non-crystalline Si₂N₂O, reaction Si-O + H2O → Si-OH + H-O of one molecule with one Si-O bond, at one 1.63 Å bond picked for a low transition state, with the attacked Si bonded to 3 O and 1 N, and the leaving O to 2 Si at an angle of 120° to the bond by r2SCAN on r2SCAN+rVV10 geometries (remark: not checked against measurements; a learned potential made the glass) => pre-reaction complex (PRC) formation energy from the free gas molecule and the empty glass host -0.43 eV